| formula | space group | case | method | remark | result | observed |
|---|---|---|---|---|---|---|
| B3 AlAs | - | Sr substituting for Al | HSE06 | not checked against measurements | most positive stable charge 1 e; lower limit of the stable charge states -1 e | - |
| CNC(a) → CN(a) + C(a) on the cobalt (0001) surface | - | - | harmonic transition-state theory on optB88-vdW//rev-vdW-DF2 | the same calculation in rev-vdW-DF2 missed its lab check on barriers | log10(k1/s⁻¹), forward step, T = 200 °C 8.9; log10(k1/s⁻¹), forward step, T = 300 °C 9.7; log10(k1/s⁻¹), forward step, T = 400 °C 10.3; log10(k_rev/s⁻¹) at 300 °C, per site at unit coverages 3.4 | - |
| CoSi | P213 | (100) facet, outer planes as cut: Co/Si/CoSi/Co at depths of 0.0/0.1/0.9/2.2 Å | r2SCAN+rVV10//rev-vdW-DF2 | not checked against measurements | workfunction 4.61 eV | CoSi (P213): work function = 4.87 eV (polycrystal) |
| Si(CH3)2(OC(CF3)(CHC(CF3)(O)))(ads) on Ir(111) | - | - | optB88-vdW//rev-vdW-DF2 | the same calculation in rev-vdW-DF2 missed its lab check | E_f vs. CH4(g), SiH4(g), H2O(g), HF(g) and H2(g) 6.47 eV | - |
| ordered Hf0.5Zr0.5O2 | Pc | Al substituting for Hf, polar orthorhombic, layer-by-layer Hf/Zr ordering on (001), defect charge 0, total spin 1/2, defect point group ≈ C1 | PBEsol on HSE06 geometries | a lower, rearranged state exists | summed spin population Σρ(Al) -0.01 electrons; summed spin population Σρ(Hf) -0.01 electrons; summed spin population Σρ(O) 1.03 electrons; summed spin population Σρ(Zr) -0.01 electrons | - |
| amorphous In-Ga-Zn oxide (In:Ga:Zn = 1:4:1) | - | O atom (bonded to 3 Ga; 3.56 Å from the defect) at an O vacancy (charge 0; the missing O was bonded to 3 Ga; nearest metals Ga at 1.4 Å, Ga at 1.6 Å, Ga at 2.1 Å, Ga at 2.8 Å and Ga at 3.4 Å) | r²SCAN | not checked against measurements; a learned potential made the glass; with the core hole its sign may differ | ΔEB(O 1s, initial state) with respect to the pristine-film O average 0.34 eV; initial-state O 1s core-level binding energy shift relative to the same atom in the defect-free structure 0.14 eV | - |
| Al | Fm-3m | in uniaxial strain normal to (111), lateral lattice held | r²SCAN | not checked against measurements; approximate; only a few wavevectors were tested | critical true stress σc (phonon instability occurs first) 12.4 GPa; engineering strain at which the crystal first becomes unstable in tension 17.5 % | - |
| Re(0001) with 1.0 Br/nm² on the terrace | - | etch step *ReBr2 + *Br → ReBr3(g) (the Re is an adatom, and takes Br from the terrace), 1.05 nm^2 surface supercell | rev-vdW-DF2//r2SCAN+rVV10 | not checked against measurements; the initial surface has a lower form | reaction energy with the adsorbed products as the final state 1.02 eV; E(adsorbed product, lowest form found) − E(reactant state) 0.88 eV | - |
| clean Rh(111) | - | Al atom (bonded to O and 2 C, and to 2 Rh of the surface) of intact adsorbed AlMe2(OiPr), surface coverage 1.01 nm⁻² | r2SCAN on r2SCAN+rVV10 geometries | partly dissociated, with a bond stretched by over 18%; at best metastable, as a reacted form is lower | net Bader charge of the aluminum atom in the ground state 2.25 e; Q_Bader of Al (final state, incl. core-hole charge) 1.86 e; extra electrons in the adsorbate's Bader volumes with the core hole relative to the ground state (overestimate of charge transfer) 1.19 | - |
| VF5 | Pnma | - | rev-vdW-DF2 | not checked against measurements; has imaginary modes | Gibbs energy of formation, harmonic approximation, 200 °C, F2 pressure 1 bar, from solid V -2.452 eV per atom; Gibbs energy of formation, harmonic approximation, 300 °C, F2 pressure 1 bar, from solid V -2.388 eV per atom; Gibbs energy of formation, harmonic approximation, 400 °C, F2 pressure 1 bar, from solid V -2.325 eV per atom | - |
| a vacancy of S in free-standing monolayer 1T-PtS2 | - | - | r2SCAN+rVV10 with spin–orbit coupling | such values missed their lab check | transition level ε(−/2−) measured from the VBM 2.73 eV; transition level ε(−/2−) measured down from the CBM -0.72 eV; charge-state transition energy E(-1/-2) on the absolute vacuum scale -3.87 eV | - |
| gaseous dimethylzinc (ZnMe2) | - | Zn atom (bonded to 2 C), isolated gas-phase molecule | RPBE ΔSCF on r2SCAN+rVV10 geometries | its lab check passed, but lacked some of these elements; its calibration, in a metal, may not carry over | Zn 2p3/2 binding energy (referenced to the vacuum level, calibrated to one measured line) 1028.56 eV | - |
| Al3Pd2 | P-3m1 | native Pd interstitial | PBEsol + transition-state theory with r2SCAN vibrations | the same calculation in r2SCAN missed its lab check on diffusion in compounds; a lower path may exist | base-10 logarithm of the c-axis defect diffusivity in cm²/s at 300 °C -40.2 | - |
| fluorinated rutile SnO2 (110) facet with 9.3 × 10¹⁴ F atoms/cm² | - | reaction Sn(CH3)* + F* + CH4(g) → Sn(CH3)2* + HF(g) at a top Sn atom (originally bonded to 5 O and 1 F), 1.29 nm^2 surface supercell | RPBE//r2SCAN+rVV10 | not checked against measurements; a state may be metastable; sensitive to the slab's thickness | ΔE_uptake of the ligand 2.09 eV | - |
| beta-Si3N4 | P63/m | Y on Si's site, net spin 1 μB at charge 0 and 0 μB at charge -1 | HSE06 | such values missed their lab check | effective harmonic phonon energy of the q = 0 potential energy curve in the 0/-1 configuration coordinate diagram 59 meV; Franck–Condon shift dFC in charge state -1, from the geometry of charge state 0 0.82 eV; Huang-Rhys parameter for charge state -1, from the relaxed geometry of charge state 0 11; effective harmonic phonon energy of the q = -1 potential energy curve in the 0/-1 configuration coordinate diagram 68 meV; full width at half maximum of the emission band at 0 K for electron capture at charge 0 0.63 eV | - |
| N2H4* → NH2NH* + H* on Mo(110) precovered with 10.7 F/nm² | - | cell cross-section 1.12 nm^2 | harmonic transition-state theory on rev-vdW-DF2 | this method missed its lab check on clean surfaces' barriers; the layer has a lower arrangement that the search missed; the layer rearranges into a higher form than its reference, and a lower one may exist; any barrier to entering the layer is left out | log10 of the reactive sticking probability at 300 °C, assuming no blocking by the layer 0.0 | - |
| Si dangling bond (two Si and one O back bonds) near the interface of HfO2 on Si(001) with a SiO2 interlayer | - | 0.6 Å into the Si from interface 1, the upper (001) face of Si against SiO2, total charge 0, reaction: Si-H + HCl → Si-Cl + H2 | HISS | one path at one site in one model; not checked against measurements | ΔEIS relative to a lone neutral passivated DB and HCl gas -0.56 eV; transition-state energy relative to the isolated neutral passivated site and gas-phase HCl 2.12 eV; reaction energy for infinitely separated reactants and products -0.31 eV | - |
| Cu ad-cluster of 5 atoms on Si(111) with full H termination, one H to each top Si atom | - | lowest-energy structure found, unreacted with the surface | PBEsol | the same calculation in r2SCAN+rVV10 missed its lab check; an atom lies within the surface; includes the cost of raising sunken adatoms to the surface; a larger cell may hold a lower, longer shape; rests on an intact structure that is metastable against reacting with the surface | −E_form per atom of the adsorbed cluster, relative to isolated adatoms (positive = stable) 0.14 eV; binding energy of one atom to the rest of the adsorbed cluster, relative to an isolated adatom (positive if bound) 0.24 eV | - |
| Nb(110) with 3.3 Br/nm² on the terrace | - | etch step *NbBr4 + *Br → NbBr5(g) (the Nb is an adatom, and takes Br from the terrace), 1.23 nm^2 surface supercell | r2SCAN+rVV10 | not checked against measurements; its electronic state is in doubt | E(adsorbed product, lowest form found) − E(reactant state) 0.85 eV; desorption energy of the gas-phase product from its most stable adsorbed configuration found 7.10 eV | - |
| anatase TiO2 with 2 Y for Ti and 1 O vacancy in 12 formula units | - | lowest arrangement found, stress-free, space group P1 | DD-PBE0 on r2SCAN+rVV10 geometries | not checked against measurements | calculated band-gap energy 4.36 eV | - |
| HfO2 on Si(001) | - | Si atom (bonded to 3 Si at 2.32 to 2.35 Å and 1 Sb at 2.60 Å; bonded to the added Sb; 1.9 Å into the Si from the interface) at a Si dangling bond (backed by three Si) with Sb in place of the Si (charge 0; 0.3 Å into the Si from the interface) in a stack | r2SCAN ΔSCF on HSE06 geometries | atoms' shifts narrowly missed their lab check; one small model of the interface; the frozen core made Si's shifts 12% too large in test molecules | EB(Si 2p, with defect) − EB(Si 2p, same atom without defect) 0.24 eV | - |
| hydroxyl-terminated α-Al2O3(0001), 15.3 bridging OH per nm² | - | reaction O-AlMe2* + O3 → O-AlMe(CH2-OOOH)* (oxidant's insertion; following O-H* + AlMe3 → O-AlMe2* + CH4; the grafted Al is bonded to one O and one OH of the surface), periodic surface cell, 1.37 nm² | HSE06-D3(BJ)//r2SCAN+rVV10 | not checked against measurements; a higher saddle may lie on the way; one determinant describes ozone poorly; other bonds change too | ΔE‡_rev 2.56 eV | - |
| vapor-phase elimination of atomic I from SiClBrI2 to give SiClBrI | - | - | PBE0-D3(BJ)//ωB97X-D3(BJ) | not checked against measurements | ΔE_diss(0 K) 2.91 eV | - |
| amorphous oxide with a metal composition of In:Ga:Zn = 1:3:2 | - | O atom (bonded to 4 Zn; 3.75 Å from the defect) at interstitial H (charge -1; as a hydroxyl; nearest metals Ga at 2.4 Å, Zn at 2.5 Å, Zn at 2.5 Å, Zn at 2.7 Å and Ga at 2.7 Å) | HSE06 on r2SCAN geometries | such values missed their lab check; a learned potential made the glass; metals trap two of the electrons, and in HSE06 such forms are almost never as stable as charge +1; includes a lasting rearrangement of the glass | C_Q(¹⁷O) 2.42 MHz | - |